crystal; symmetry; method; remark; result
Ag3BiS4; I-42m; DFT (PBEsol); -; formation energy per atom -0.1 eV per atom
InAl3N3As; R3m; r2SCAN meta-GGA; "doubtful: the k-mesh, or the interpolation on it, may be too coarse; without LO-TO splitting"; top zone-centre optical mode 747 cm-1